CaSn2Se3 (space group P-3m1)
functional: r2SCAN+rVV10
shortest Ca–Se bond length: 2.96 Å
shortest Sn–Se bond length: 3.00 Å

Hf6Ge2B (space group P-62m)
functional: r²SCAN
mean Hf Bader volume: 16.8 Å^3
mean Ge Bader volume: 23.6 Å^3
mean B Bader volume: 16.0 Å^3